Calculated properties

## Rh(111) (clean surface), ordered monolayer of the phosphonic acid C6H7O3P (R-PO(OH)2 → RPO3* + H2, R = phenyl), 2-molecule cell, 4.6 molecules/nm²
r²SCAN+rVV10 on rev-vdW-DF2 geometries results
remark: not checked against measurements
per-molecule reaction energy ΔEr (from the uncoated surface and gaseous reactant, ΔEr < 0 favorable): -1.39 eV
substrate work function before coating: 5.25 eV

## bare CoSi2(111), ending in a Si-Co-Si trilayer, ordered monolayer of the amine C8H19N (R-NH2 → RNH2*, R = octyl), 2-molecule cell, 5.47 molecules/nm²
optB88-vdW on rev-vdW-DF2 geometries results
remark: not checked against measurements; not every molecule is bonded to the surface
per-molecule reaction energy ΔEr (from the uncoated surface and gaseous reactant, ΔEr < 0 favorable): -1.14 eV

## bare Ru(0001), ordered monolayer of the carboxylic acid C12H25NO2 (R-COOH → RCOO* + ½ H2, R = 11-aminoundecyl), 5.29 molecules per nm², 1 per cell
r²SCAN+rVV10 on rev-vdW-DF2 geometries results
remark: not checked against measurements
per-molecule reaction energy ΔEr (from the uncoated surface and gaseous reactant, ΔEr < 0 favorable): -2.37 eV
substrate work function before coating: 5.16 eV

## pristine (110) surface of rutile TiO2, ordered monolayer of the carboxylic acid C3H6O2 (R-COOH → RCOO* + H*, R = ethyl, H* on a surface anion), 2-molecule cell, 3.49 molecules/nm²
rev-vdW-DF2 results
remark: not checked against measurements; sensitive to the slab's thickness; protons moved, so the layer isn't quite the equation's product
per-molecule reaction energy ΔEr (from the uncoated surface and gaseous reactant, ΔEr < 0 favorable): -1.73 eV
ΔE_rxn per unit area (vs uncoated surface + gas, negative if exothermic): -6.0 eV/nm²

## pristine (110) surface of rutile GeO2, ordered monolayer of the amine C4H11N (R-NH2 → RNH2*, R = butyl), 1-molecule cell, 2.8 molecules/nm²
rev-vdW-DF2 results
remark: not checked against measurements; sensitive to the slab's thickness
per-molecule reaction energy ΔEr (from the uncoated surface and gaseous reactant, ΔEr < 0 favorable): -2.10 eV
ΔE_rxn per unit area (vs uncoated surface + gas, negative if exothermic): -5.9 eV/nm²

## pristine (110) surface of rutile SnO2, ordered monolayer of the phosphonic acid C11H23O3P (R-PO(OH)2 → RPO3H* + H*, R = undec-10-enyl, H* on a surface anion), 1-molecule cell, 2.33 molecules/nm²
r²SCAN+rVV10 on rev-vdW-DF2 geometries results
remark: not checked against measurements; sensitive to the slab's thickness; protons moved, so the layer isn't quite the equation's product
per-molecule reaction energy ΔEr (from the uncoated surface and gaseous reactant, ΔEr < 0 favorable): -5.00 eV

## Au(111) (clean surface), ordered monolayer of the phosphonic acid C11H26NO3P (R-PO(OH)2 → RPO3H* + ½ H2, R = 11-aminoundecyl), 2-molecule cell, 3.92 molecules/nm²
BEEF-vdW on rev-vdW-DF2 geometries results
remark: not checked against measurements; without the herringbone reconstruction
per-molecule reaction energy ΔEr (from the uncoated surface and gaseous reactant, ΔEr < 0 favorable): -0.70 eV
substrate work function before coating: 5.39 eV

## hydroxyl-covered (0001) plane of α-phase Al2O3 with 15.3 × 10¹⁴ bridging OH groups per cm², ordered monolayer of the aminosilane C10H16F9NSi (O-H* + R-SiMe2(NMe2) → O-SiMe2R* + HNMe2, R = 1H,1H,2H,2H-perfluorohexyl), 2-molecule cell, 2.04 molecules/nm²
r²SCAN+rVV10 on rev-vdW-DF2 geometries results
remark: not checked against measurements
per-molecule reaction energy ΔEr (from the uncoated surface and gaseous reactant, ΔEr < 0 favorable): -0.81 eV

## Pd(111) (clean surface), ordered monolayer of the carboxylic acid C19H38O2 (R-COOH → RCOO* + ½ H2, R = octadecyl), 1-molecule cell, 3.81 molecules/nm²
BEEF-vdW on rev-vdW-DF2 geometries results
remark: not checked against measurements; r2SCAN+rVV10's magnetism here may be an artefact
per-molecule reaction energy ΔEr (from the uncoated surface and gaseous reactant, ΔEr < 0 favorable): -1.22 eV
substrate work function before coating: 5.46 eV

## bare Ir(111), ordered monolayer of the phosphonic acid C8H19O3P (R-PO(OH)2 → RPO3* + H2, R = octyl), 4.49 molecules per nm², 2 per cell
BEEF-vdW on rev-vdW-DF2 geometries results
remark: not checked against measurements; a thicker slab probably binds a little more strongly
per-molecule reaction energy ΔEr (from the uncoated surface and gaseous reactant, ΔEr < 0 favorable): -0.82 eV

## adsorbate-free AlN(10-10), ordered monolayer of the carboxylic acid C8H8O2 (R-COOH → RCOO* + H*, R = benzyl, H* on a surface anion), 2-molecule cell, 4.32 molecules/nm²
BEEF-vdW on rev-vdW-DF2 geometries results
remark: not checked against measurements
per-molecule reaction energy ΔEr (from the uncoated surface and gaseous reactant, ΔEr < 0 favorable): -4.10 eV

## adsorbate-free NiAl(110), ordered monolayer of the phosphonic acid C10H6F17O3P (R-PO(OH)2 → RPO3H* + ½ H2, R = 1H,1H,2H,2H-perfluorodecyl), 2-molecule cell, 3.46 molecules/nm²
BEEF-vdW on rev-vdW-DF2 geometries results
remark: not checked against measurements
per-molecule reaction energy ΔEr (from the uncoated surface and gaseous reactant, ΔEr < 0 favorable): -2.76 eV
substrate work function before coating: 4.91 eV

## adsorbate-free GaN(10-10), ordered monolayer of the phosphonic acid C6H7O3P (R-PO(OH)2 → RPO3H* + H*, R = phenyl, H* on a surface anion), 2-molecule cell, 4.06 molecules/nm²
optB88-vdW on rev-vdW-DF2 geometries results
remark: not checked against measurements; protons moved, so the layer isn't quite the equation's product
per-molecule reaction energy ΔEr (from the uncoated surface and gaseous reactant, ΔEr < 0 favorable): -4.85 eV

## Ni(111) (clean surface), ordered monolayer of the phosphonic acid C12H27O3P (R-PO(OH)2 → RPO3H* + ½ H2, R = dodecyl), 1-molecule cell, 4.81 molecules/nm²
BEEF-vdW on rev-vdW-DF2 geometries results
remark: not checked against measurements
per-molecule reaction energy ΔEr (from the uncoated surface and gaseous reactant, ΔEr < 0 favorable): -1.88 eV
substrate work function before coating: 5.28 eV

## adsorbate-free RuAl(110), ordered monolayer of the carboxylic acid C12H25NO2 (R-COOH → RCOO* + ½ H2, R = 11-aminoundecyl), 1-molecule cell, 3.99 molecules/nm²
optB88-vdW on rev-vdW-DF2 geometries results
remark: not checked against measurements; r2SCAN+rVV10's magnetism here may be an artefact
per-molecule reaction energy ΔEr (from the uncoated surface and gaseous reactant, ΔEr < 0 favorable): -2.83 eV

## adsorbate-free TiN(100), ordered monolayer of the thiol C6H5F9S (R-SH → RS* + ½ H2, R = 1H,1H,2H,2H-perfluorohexyl), 1-molecule cell, 2.8 molecules/nm²
r²SCAN+rVV10 on rev-vdW-DF2 geometries results
remark: not checked against measurements
per-molecule reaction energy ΔEr (from the uncoated surface and gaseous reactant, ΔEr < 0 favorable): -1.84 eV
substrate work function before coating: 2.80 eV

## Al(111) (clean surface), ordered monolayer of the alcohol C8H18O (R-OH → RO* + ½ H2, R = octyl), 1-molecule cell, 4.84 molecules/nm²
BEEF-vdW on rev-vdW-DF2 geometries results
remark: not checked against measurements; a thicker slab binds a little more weakly
per-molecule reaction energy ΔEr (from the uncoated surface and gaseous reactant, ΔEr < 0 favorable): -1.31 eV

## bare tetragonal SrTiO3(001), SrO-ended, ordered monolayer of the sulfonic acid C4H10O3S (R-SO3H → RSO3* + H*, R = butyl, H* on a surface anion), 3.3 molecules per nm², 1 per cell
BEEF-vdW on rev-vdW-DF2 geometries results
remark: not checked against measurements
per-molecule reaction energy ΔEr (from the uncoated surface and gaseous reactant, ΔEr < 0 favorable): -2.97 eV

## H–Si(111) (one H on each surface Si), ordered monolayer of the alkene C8H3F5 (Si-H* + R-CH=CH2 → Si-CH2CH2R*, R = pentafluorophenyl), 2-molecule cell, 3.13 molecules/nm²
BEEF-vdW on rev-vdW-DF2 geometries results
remark: not checked against measurements
per-molecule reaction energy ΔEr (from the uncoated surface and gaseous reactant, ΔEr < 0 favorable): -1.54 eV

## bare Co(0001), ordered monolayer of the carboxylic acid C12H24O3 (R-COOH → RCOO* + ½ H2, R = 11-hydroxyundecyl), 4.76 molecules per nm², 1 per cell
optB88-vdW on rev-vdW-DF2 geometries results
remark: not checked against measurements
per-molecule reaction energy ΔEr (from the uncoated surface and gaseous reactant, ΔEr < 0 favorable): -2.48 eV

## hydroxylated m-HfO2(-111) with 2.3 μ1-OH and 2.3 bridging OH per nm², ordered monolayer of the silanetriol C12H28O3Si (O-H* + R-Si(OH)3 → O-Si(OH)2R* + H2O, R = dodecyl), 2-molecule cell, 4.58 molecules/nm²
rev-vdW-DF2 results
remark: not checked against measurements; the silanes aren't cross-linked
per-molecule reaction energy ΔEr (from the uncoated surface and gaseous reactant, ΔEr < 0 favorable): -1.90 eV
ΔE_rxn per unit area (vs uncoated surface + gas, negative if exothermic): -8.7 eV/nm²

## W(110) (clean surface), ordered monolayer of the thiol C6HF5S (R-SH → RS* + ½ H2, R = pentafluorophenyl), 2-molecule cell, 4.04 molecules/nm²
optB88-vdW on rev-vdW-DF2 geometries results
remark: not checked against measurements
per-molecule reaction energy ΔEr (from the uncoated surface and gaseous reactant, ΔEr < 0 favorable): -2.69 eV

## pristine (0001) surface of hexagonal La2O3, ordered monolayer of the amine C4H11N (R-NH2 → RNH2*, R = butyl), 2-molecule cell, 3.74 molecules/nm²
r²SCAN+rVV10 on rev-vdW-DF2 geometries results
remark: not checked against measurements
per-molecule reaction energy ΔEr (from the uncoated surface and gaseous reactant, ΔEr < 0 favorable): -1.06 eV

## Cu(100) (clean surface), ordered monolayer of the alcohol C18H38O (R-OH → RO* + ½ H2, R = octadecyl), 1-molecule cell, 3.94 molecules/nm²
optB88-vdW on rev-vdW-DF2 geometries results
remark: not checked against measurements
per-molecule reaction energy ΔEr (from the uncoated surface and gaseous reactant, ΔEr < 0 favorable): -2.54 eV

## Ta(110) (clean surface), ordered monolayer of the amine C8H19N (R-NH2 → RNH2*, R = octyl), 1-molecule cell, 4.35 molecules/nm²
optB88-vdW on rev-vdW-DF2 geometries results
remark: not checked against measurements
per-molecule reaction energy ΔEr (from the uncoated surface and gaseous reactant, ΔEr < 0 favorable): -1.82 eV

## uncoated wurtzite-phase ZnO (10-10), ordered monolayer of the thiol C12H10S (R-SH → RS* + H*, R = biphenyl-4-yl, H* on a surface anion), 1-molecule cell, 2.98 molecules/nm²
rev-vdW-DF2 results
remark: not checked against measurements
per-molecule reaction energy ΔEr (from the uncoated surface and gaseous reactant, ΔEr < 0 favorable): -2.65 eV
ΔE_rxn per unit area (vs uncoated surface + gas, negative if exothermic): -7.9 eV/nm²

## adsorbate-free TiC(100), ordered monolayer of the phosphonic acid C12H27O3P (R-PO(OH)2 → RPO3H* + ½ H2, R = dodecyl), 1-molecule cell, 3.57 molecules/nm²
r²SCAN+rVV10 on rev-vdW-DF2 geometries results
remark: not checked against measurements
per-molecule reaction energy ΔEr (from the uncoated surface and gaseous reactant, ΔEr < 0 favorable): -2.87 eV
substrate work function before coating: 4.56 eV

## Ag(111) (clean surface), ordered monolayer of the carboxylic acid C11H5F17O2 (R-COOH → RCOO* + ½ H2, R = 1H,1H,2H,2H-perfluorodecyl), 1-molecule cell, 3.47 molecules/nm²
optB88-vdW on rev-vdW-DF2 geometries results
remark: not checked against measurements
per-molecule reaction energy ΔEr (from the uncoated surface and gaseous reactant, ΔEr < 0 favorable): -1.55 eV

## Pt(111) (clean surface), ordered monolayer of the phosphonic acid C10H6F17O3P (R-PO(OH)2 → RPO3H* + ½ H2, R = 1H,1H,2H,2H-perfluorodecyl), 1-molecule cell, 3.75 molecules/nm²
rev-vdW-DF2 results
remark: not checked against measurements
per-molecule reaction energy ΔEr (from the uncoated surface and gaseous reactant, ΔEr < 0 favorable): -1.37 eV
ΔE_rxn per unit area (vs uncoated surface + gas, negative if exothermic): -5.2 eV/nm²
substrate work function before coating: 5.99 eV

## Nb(110) (clean surface), ordered monolayer of the carboxylic acid C7H6O2 (R-COOH → RCOO* + ½ H2, R = phenyl), 2-molecule cell, 5.21 molecules/nm²
r²SCAN+rVV10 on rev-vdW-DF2 geometries results
remark: not checked against measurements; a carboxylate has bent over, and binds through its carbon too
per-molecule reaction energy ΔEr (from the uncoated surface and gaseous reactant, ΔEr < 0 favorable): -3.36 eV

## bare RuO2(110), ordered monolayer of the sulfonic acid C12H26O3S (R-SO3H → RSO3* + H*, R = dodecyl, H* on a surface anion), 5.1 molecules per nm², 2 per cell
r²SCAN+rVV10 on rev-vdW-DF2 geometries results
remark: not checked against measurements; r2SCAN+rVV10's magnetism here may be an artefact; not every molecule is bonded to the surface; protons moved, so the layer isn't quite the equation's product; without spin, though the layer may be magnetic
per-molecule reaction energy ΔEr (from the uncoated surface and gaseous reactant, ΔEr < 0 favorable): -3.09 eV

## bare ZrN(100), ordered monolayer of the phosphonic acid C4H11O3P (R-PO(OH)2 → RPO3H* + ½ H2, R = butyl), 3.82 molecules per nm², 2 per cell
rev-vdW-DF2 results
remark: not checked against measurements
per-molecule reaction energy ΔEr (from the uncoated surface and gaseous reactant, ΔEr < 0 favorable): -4.11 eV
ΔE_rxn per unit area (vs uncoated surface + gas, negative if exothermic): -15.7 eV/nm²
substrate work function before coating: 2.73 eV